Calculations on HfTiGe2O8 (space group Pmmm) with vdW-DF3-opt1 yield a calculated smallest direct gap of 1.242 eV.

With HSE06, we obtain for Cs2AuInH6 (space group Cm) (remark: without LO-TO splitting) a highest zone-center phonon of 2063 cm-1.

With HSE06, we obtain for ScLu3S3O4 (space group Amm2, #38) a volume of 16 Å³/atom.

With HSE06, we obtain for BeGeN2 (space group I-42d, #122) a formation energy of -0.7 eV/atom.

Calculations on Ga2Zn5S8 (space group I-4m2, #119) with r2SCAN yield a density of 3.972 g/cm³, a mean distance to the nearest neighbour of 2.291 Å, a lattice constant a of 7.572 Å, a lattice constant c of 10.54 Å and a mean distance from the Ga site to its 4 nearest neighbours of 2.301 Å.

With HSE06, we obtain for NbTiN (space group P4/nmm, #129) a density of states within about 0.2 eV of the Fermi level of 0.319 states/eV per atom, a shear modulus (Hill average) of 102.2 GPa, a Young's modulus (Hill average) of 268.6 GPa, an elastic constant C11 of 412.9 GPa, an elastic constant C12 of 175.9 GPa and an elastic constant C13 of 148.1 GPa.

With optB88-vdW, we obtain for Cu4SSeTe2 (space group P3m1, #156) a density of states within about 0.2 eV of the Fermi level of 0.744 states/eV per atom.

With r2SCAN, we obtain for SnSi3CGe3 (space group Pm, #6) a volume of 20 Å³/atom.